{"formula": "H-covered Ge(110)", "case": "reaction BCl3(g) + H* → BCl2* + HCl(g) (exchange with a surface group; the two bonds swap partners) at a surface Ge atom, 1.36 nm² cell", "xc": "r2SCAN+rVV10", "transition-state interatomic distance of the B–Ge bond made in the reaction [Å]": 2.26, "transition-state interatomic distance of the Cl–H bond made in the reaction [Å]": 1.56, "transition-state interatomic distance of the Ge–H bond broken in the reaction [Å]": 2.04, "transition-state interatomic distance of the B–Cl bond broken in the reaction [Å]": 2.37, "lower bound on the TS imaginary frequency [cm-1]": 688}
{"formula": "clean Si0.75Ge0.25(001)-(2×1) with a_in-plane = a_Si (ε = −1.0%)", "case": "reaction BH3(g) → BH2* + H* (dissociative adsorption; BH2 goes to the Ge atom and H to the Si atom) at the two atoms of one dimer (bare Si and bare Ge), lateral cell area of 2.36 nm²", "xc": "r2SCAN+rVV10", "remark": "one random arrangement of the alloy", "transition-state interatomic distance of the B–Ge bond made in the reaction [Å]": 2.01, "transition-state interatomic distance of the H–Si bond made in the reaction [Å]": 1.52, "transition-state interatomic distance of the B–H bond broken in the reaction [Å]": 1.98, "lower bound on the TS imaginary frequency [cm-1]": 281}
{"formula": "otherwise hydrogen-terminated Si(001) 2x1 surface whose outermost substrate layer is Ge", "case": "reaction B2H6(g) → BH3* + BH3(g) (dissociative adsorption) at the two atoms of one dimer (bare Ge and bare Ge), lateral cell area of 2.36 nm²", "xc": "r2SCAN+rVV10", "remark": "the saddle covers only part of the step", "transition-state interatomic distance of the B–Ge bond made in the reaction [Å]": 2.53, "R(B-B) in the transition-state geometry, bond broken [Å]": 1.88, "TS bond length of the shorter of the two B–H bonds that are cleaved [Å]": 1.34, "transition-state interatomic distance of the B–H bond broken in the reaction, larger of two values [Å]": 1.76, "lower bound on the TS imaginary frequency [cm-1]": 342}